Crystal	Space group	Case	Method	Remark	Result
ScPt2Zn	P4/mmm	-	GGA-PBEsol	-	density of states within about 0.2 eV of the Fermi energy 0.267 states/eV per atom; avg. Fermi velocity vF 7.769 10⁵ m/s
ScPdIn2	Cmcm	(001) facet, 7.3 Å thick film	r²SCAN+D3(BJ)-ATM	doubtful: it includes the strain energy of another functional's geometry	specific surface energy 1.5 J/m2
Co2GaGe	Fm-3m	(110) surface, 8.1 Å film	r²SCAN	doubtful	work function φ 4.7 eV
KSr2BiO5	Immm	-	r²SCAN+D4	doubtful	mh* (harmonic average over directions) 2.436 m0